Task: estimate the DFT-PBE result for HfB₁₂ (hafnium dodecaboride) (space group Fm3̄m).
Answer: ρ_calc 5.08 g/cm^3, formation energy with respect to competing phases 43 meV/atom, E_coh 6.45 eV atom⁻¹ and D(EF) 0.10 per eV per atom

Task: estimate the vdW-DF-cx result for Sn₂RuBr₆ (space group R3̄).
Answer: ρ_calc 5.21 g/cm^3

Task: estimate the DFT (r2SCAN) result for rock salt titanium(IV) carbide (space group Fm3̄m).
Answer: ρ_calc 4.91 g/cm^3, E_coh 7.13 eV atom⁻¹ and D(EF) 0.124 per eV per atom
Experimentally, it has a density of 4.9 g/cm³ (whisker) and a cohesive energy of 7.07 eV per atom (NaCl-type).

Task: estimate the DFT (r2SCAN) result for CsAuO (space group Cmcm).
Answer: ρ_calc 6.20 g/cm^3, formation energy with respect to competing phases 36 meV/atom and E_coh 3.21 eV atom⁻¹
Experiment gives CsAuO (tetragonal, KAgO type, I-4) a density of 7.26 g/cm³ (directly measured density).

Task: estimate the r2SCAN+rVV10 result for VFe₃Ni₄ (space group I4/mmm).
Answer: ρ_calc 8.41 g/cm^3, formation energy with respect to competing phases 27 meV/atom, E_coh 5.04 eV atom⁻¹ and D(EF) 0.41 per eV per atom

Task: estimate the DFT (r2SCAN) result for SrAu₂Ga₂ (space group Pmmn).
Answer: ρ_calc 9.51 g/cm^3, formation energy with respect to competing phases 30 meV/atom, E_coh 3.47 eV atom⁻¹ and D(EF) 0.39 per eV per atom

Task: estimate the DFT (r2SCAN) result for Ca₄VO₅ (space group R3̄m).
Answer: ρ_calc 3.77 g/cm^3, formation energy with respect to competing phases 30 meV/atom and E_coh 5.72 eV atom⁻¹

Q: What does DFT-PBE give for Ti₂B₂N (space group R3̄m)?
A: The ρ_calc is 4.84 g/cm^3, the formation energy with respect to competing phases is 66 meV/atom, the E_coh is 6.93 eV atom⁻¹ and the D(EF) is 0.38 per eV per atom.

Task: estimate the r2SCAN+U result for FeMoO₄ (ferrous molybdate) (space group Cmcm).
Answer: ρ_calc 4.37 g/cm^3 and formation energy with respect to competing phases 18 meV/atom
When FeMoO4 (β (MnMoO4 type, monoclinic), C2/m) is measured, the density is 4.368 g/cm³ (X-ray density).

Task: estimate the DFT (r2SCAN) result for LiGeBO₄ (space group I4̄).
Answer: ρ_calc 3.66 g/cm^3 and formation energy with respect to competing phases -17 meV/atom

Task: estimate the r2SCAN+rVV10 result for KTaS₃ (space group P2₁).
Answer: ρ_calc 4.24 g/cm^3 and E_coh 4.99 eV atom⁻¹

Q: What does rev-vdW-DF2 give for Lu₃TlAs₂S₂ (space group R3̄m)?
A: The ρ_calc is 8.21 g/cm^3 and the formation energy with respect to competing phases is 8 meV/atom.

Task: estimate the r2SCAN+D4 result for (S8)3(AsI3) (space group R3m).
Answer: ρ_calc 2.61 g/cm^3 and formation energy with respect to competing phases 0 meV/atom

Q: What does r2SCAN+U give for FeTaV₂O₈ (space group P2/m)?
A: The ρ_calc is 6.11 g/cm^3 and the formation energy with respect to competing phases is 21 meV/atom.

Task: estimate the DFT (r2SCAN) result for Sr2ReTcO6 (space group Fm-3m).
Answer: ρ_calc 7.38 g/cm^3, formation energy with respect to competing phases 35 meV/atom and E_coh 5.81 eV atom⁻¹

Q: What does DFT-PBE give for Re2Si (space group I4/mmm)?
A: The ρ_calc is 16.13 g/cm^3, the formation energy with respect to competing phases is 3 meV/atom, the E_coh is 6.96 eV atom⁻¹ and the D(EF) is 0.42 per eV per atom.